{"compound": "wurtzite GaN", "space_group": "P63mc", "system": "Cu on Ga's site, charge +1, spin 3/2, about C3v symmetry, nucleus: Ga with 4 N at 1.93 to 1.97 Å, 3.2 Å from the atom with the most spin, mean of 9 alike", "method": "DD-PBE0 on HSE06 geometries", "e²qQ/h for ⁶⁹Ga [MHz]": 9.92, "spin density integrated over the atom's Voronoi cell [electrons]": 0.001}